DFT results

Formula, Symmetry, Functional, V/N [Å³/atom]
lead hafnium titanium oxide Pb2HfTiO6, No. 87, PBE, 13